rev-vdW-DF2//r2SCAN+rVV10 predicts that a full inhibitor layer of 1-hexyne (bound by BuCCH → C6H9* + ½ H2) on clean (110) facet of Mo (1.54 nm² cell, 5.9 molecules per nm²) (remark: r2SCAN+rVV10 missed its lab check on layers' densities and losses) has a mean reaction energy per molecule of -3.07 eV and a reaction energy of putting back the most weakly held molecule of -1.98 eV.
ωB97X-D3(BJ) predicts that gaseous SiH2(N(CH3)2)(OCH3) has a dipole moment of 1.98 D.
HSE06 on r2SCAN geometries gives an In atom (bonded to 5 O at 2.09 to 2.12 Å) in amorphous InGaZnO4 of low density (4.75 g/cm³) (defect-free, quenched sample 8) (remark: such values missed their lab check, which had only other elements; a learned potential made the glass) a quadrupole coupling C_Q of ¹¹⁵In of 253 MHz.
B2GP-PLYP-D3(BJ)//ωB97X-D3(BJ) predicts that the gas-phase dissociative electron attachment e⁻ + CFClBrI → CFClI + Br⁻ (remark: not checked against measurements) has a thermochemical threshold energy at 0 K of -0.81 eV.